At the the RPA on a reaction (on r2SCAN's orbitals, with some energies from r2SCAN) level, cuprite Cu2O (reaction: cathode_Li) (remark: from its rivals) shows a RPA average voltage vs. Li down to 1.5 V of 2.19 V.